At the r2SCAN meta-GGA level, interstitial O near the interface of HfO2 on GaN(0001) (0.5 Å into the GaN from interface 1, the Ga face, (0001), of GaN against HfO2, bonded to 4 Ga at charge +1, bonded to 1 Ga + 1 Hf + 1 N at charge 0) (remark: one site in one model; includes a wider rearrangement of the stack; the defect moves or rebonds away from this site; its depth differs with its charge; the same calculation in HSE06 missed its lab check) shows a transition level above valence band of GaN (+1/0) of 0.89 eV.